DFT results

At the LDA level, wurtzite GaN alloyed with Sr and Hf at 25% and 25% of the cation sites, respectively (zero external stress, random alloy modelled by one Ga24Sr12Hf12N48 SQS, no domain walls) (remark: not checked against measurements) shows a C11 of 193 GPa, a C12 of 123 GPa, a C13 of 96 GPa, a C33 of 155 GPa and a C44 of 54 GPa.
According to r2SCAN, wurtzite GaN with Be on 12.5% of the cation sites and Sn on 12.5% of the cation sites (stress-free, one quasi-random Ga36Be6Sn6N48 cell, single domain) (remark: not checked against measurements) has a C11 of 339 GPa, a C12 of 123 GPa, a C13 of 94 GPa, a C33 of 359 GPa and a C44 of 92 GPa.
According to LDA, wurtzite Al0.75Sc0.25N with Lu on 8.33% of the cation sites (stress-free, one quasi-random Al32Sc12Lu4N48 cell, single domain) (remark: not checked against measurements) has a C11 of 300 GPa, a C12 of 156 GPa, a C13 of 138 GPa, a C33 of 204 GPa and a C44 of 98 GPa.
At the r2SCAN level, wurtzite AlN with 18.8% Ca on the cation sublattice compensated by V_N on 6.25% of N sites (zero external stress, random alloy modelled by one Al39Ca9N45 SQS, no domain walls) (remark: not checked against measurements) shows a C11 of 268 GPa, a C12 of 119 GPa, a C13 of 94 GPa, a C33 of 225 GPa and a C44 of 88 GPa.
At the LDA level, gallium-doped ZrO2 in the polar Pca2_1 phase, Ga on 6.25% of cation sites with compensating V_O on 1.56% of O sites (one Zr30Ga2O63 quasi-random supercell as a single-domain (001) film, equibiaxial strain of -1%, Voigt axes set with 1 on the long axis and 3 on the polarization vector counted from the fluorite structure) (remark: not checked against measurements) shows a C11 of 381 GPa, a C22 of 403 GPa, a C33 of 411 GPa, a C23 of 148 GPa, a C13 of 130 GPa and a C12 of 176 GPa.
At the r2SCAN+rVV10 level, yttrium-doped ZrO2 in the polar Pca2_1 phase, Y on 6.25% of cation sites with compensating V_O on 1.56% of O sites (one Zr30Y2O63 quasi-random supercell as a single-domain (111) film, equibiaxial strain of +2%, Voigt axes set with 1 on the long axis and 3 on the polarization vector counted from the fluorite structure) (remark: not checked against measurements) shows a C11 of 287 GPa, a C22 of 359 GPa, a C33 of 361 GPa, a C23 of 111 GPa, a C13 of 80 GPa and a C12 of 104 GPa.
According to PBEsol, wurtzite Al0.75Sc0.25N with 12.5% Zn on the cation sublattice compensated by V_N on 4.17% of N sites (zero external stress, random alloy modelled by one Al30Sc12Zn6N46 SQS, no domain walls) (remark: not checked against measurements) has a C11 of 257 GPa, a C12 of 129 GPa, a C13 of 110 GPa, a C33 of 174 GPa and a C44 of 84 GPa.
According to PBEsol, Hf0.5Zr0.5O2 in the polar orthorhombic Pca2_1 structure with Y replacing 12.5% and Ti replacing 6.25% of the cations, charge-balanced by vacancies on 3.12% of the O sites (unstressed, one Hf13Zr13Y4Ti2O62 special quasi-random structure, single-domain, long axis labelled 1, positive 3 along the polarization relative to the fluorite parent phase) (remark: not checked against measurements; the polar phase is strongly distorted) has a C11 of 340 GPa, a C22 of 376 GPa, a C33 of 375 GPa, a C23 of 128 GPa, a C13 of 109 GPa and a C12 of 139 GPa.
According to LDA, lutetium-doped wurtzite AlN (8.33% of cation sites) ((0001)-oriented film at +2% biaxial strain, single Al44Lu4N48 special quasirandom structure, monodomain) (remark: not checked against measurements) has a C11 of 331 GPa, a C12 of 122 GPa, a C13 of 118 GPa, a C33 of 264 GPa and a C44 of 117 GPa.
At the LDA level, polar orthorhombic (Pca21) HfO2 with Sn on 3.12% of the cation sites and uncompensated vacancies on 1.56% of the O sites (stress-free, one quasi-random Hf31SnO63 cell, single domain, axis 1 the long one and 3 along the polarization as counted from fluorite) (remark: not checked against measurements) shows a C11 of 408 GPa, a C22 of 391 GPa, a C33 of 385 GPa, a C23 of 130 GPa, a C13 of 123 GPa and a C12 of 157 GPa.
According to LDA, wurtzite AlN with Sc on 4.17% of the cation sites (stress-free, one quasi-random Al46Sc2N48 cell, single domain) has a C11 of 382 GPa, a C12 of 145 GPa, a C13 of 118 GPa, a C33 of 344 GPa and a C44 of 112 GPa.
According to PBEsol, polar Pca2₁ ZrO2 with cation-site fractions of 3.12% Ba and 6.25% Ta (unstressed, one Zr29Ta2BaO64 special quasi-random structure, single-domain, long axis labelled 1, positive 3 along the polarization relative to the fluorite parent phase) (remark: not checked against measurements) has a C11 of 336 GPa, a C22 of 355 GPa, a C33 of 334 GPa, a C23 of 121 GPa, a C13 of 102 GPa and a C12 of 137 GPa.
According to HSE06, polar orthorhombic ZrO2 (space group 29) with a cation-site Te fraction of 12.5% (unstressed, one Zr28Te4O64 special quasi-random structure, single-domain, long axis labelled 1, positive 3 along the polarization relative to the fluorite parent phase) (remark: not checked against measurements) has a C11 of 316 GPa, a C22 of 332 GPa, a C33 of 345 GPa, a C23 of 111 GPa, a C13 of 95 GPa and a C12 of 128 GPa.
According to HSE06, lutetium-doped wurtzite Ga0.75Sc0.25N (16.7% of cation sites) (zero external stress, random alloy modelled by one Ga28Sc12Lu8N48 SQS, no domain walls) (remark: not checked against measurements) has a C11 of 263 GPa, a C12 of 136 GPa, a C13 of 122 GPa, a C33 of 189 GPa and a C44 of 78 GPa.
According to r2SCAN, polar orthorhombic (Pca21) Hf0.5Zr0.5O2 (one Hf16Zr16O64 quasi-random supercell as a single-domain (001) film, equibiaxial strain of +3%, Voigt axes set with 1 on the long axis and 3 on the polarization vector counted from the fluorite structure) (remark: not checked against measurements) has a C11 of 87 GPa, a C22 of 341 GPa, a C33 of 333 GPa, a C23 of 92 GPa, a C13 of 14 GPa and a C12 of 0.0 GPa.
According to PBEsol, wurtzite AlN alloyed with Mg and Zr at 16.7% and 16.7% of the cation sites, respectively ((0001)-oriented film at 0% biaxial strain, single Al32Mg8Zr8N48 special quasirandom structure, monodomain) (remark: not checked against measurements) has a C11 of 286 GPa, a C12 of 136 GPa, a C13 of 119 GPa, a C33 of 208 GPa and a C44 of 90 GPa.